Within PBE+D3(BJ), O₄Sn₃Zn in P4mm is found to have an atomic volume of 17.0 Å³/atom.

Al₁₃CdCo₂ in Amm2 (-0.5% equibiaxial strain in (001)) was studied in PBE, where its atomic volume equals 16.5 Å³/atom.